First-principles data

We ran MACE-MPA-0 (machine-learned potential) on ordered Hg$_{0.5}$Zn$_{0.5}$Se$_{0.25}$Te$_{0.75}$ [P$\bar{4}$m2] (remark: without LO-TO splitting) and found that its highest optical phonon frequency at Γ is 180 cm⁻¹.
We ran DFT-PBEsol on sodium selenate (Na$_2$SeO$_4$) [Cmcm] (using the Na$_2$SO$_4$ cell parameters) (remark: without LO-TO splitting) and found that its highest optical phonon frequency at Γ is 934 cm⁻¹.
We ran PET-OMAD-S (machine-learned potential) on Al$_4$Bi$_3$In$_2$P$_3$ [P3m1] (remark: without LO-TO splitting) and found that its highest optical phonon frequency at Γ is 413 cm⁻¹.
We ran DFT-PBEsol on CuNiRh$_6$ [C2/m] (remark: without LO-TO splitting) and found that its highest optical phonon frequency at Γ is 255 cm⁻¹.
We ran SevenNet-0 (machine-learned potential) on delta-TaN [Fm-3m] (remark: without LO-TO splitting) and found that its highest optical phonon frequency at Γ is 407 cm⁻¹.
When Mg$_5$Ti$_2$ [R$\bar{3}$m] is calculated with MACE-MPA-0 (machine-learned potential) (remark: without LO-TO splitting), the highest optical phonon frequency at Γ is 259 cm⁻¹.
We ran GFN1-xTB (tight binding) on Al$_3$As$_4$Ga$_3$P$_2$ [P3m1] (remark: without LO-TO splitting) and found that its highest optical phonon frequency at Γ is 392 cm⁻¹.
We ran DFT-r2SCAN on ordered Ta$_{0.5}$Nb$_{0.5}$Mo [Pmmm] ((010) plane strained biaxially by -3%) (remark: without LO-TO splitting) and found that its highest optical phonon frequency at Γ is 272 cm⁻¹.